Formula	Space group	Case	Functional	Remark	Result
MoCrSn2S8	P3m1	-	LDA+SOC	not the ground state	magnetic moment 0.01 μB/atom
ScMoN3	Ama2	+4.5% biaxial strain in the (100) plane, other dimensions held	DD-RSH-CAM	-	theoretical smallest valence-to-conduction band gap at the same k-point 2.555 eV